Calculated properties

According to r2SCAN+rVV10, FeRhSe2 [P-4m2] has an intraband plasma frequency of 2.21 eV, a √⟨v_F²⟩ of 3.19 ×10⁵ m/s, a ρ·λ of 33.8 ×10⁻¹⁶ Ω m², a minimum plasma energy ħω_p of 0.67 eV, a maximum plasma frequency of 2.67 eV and a resistivity × MFP along the best axis of 23.7 ×10⁻¹⁶ Ω m².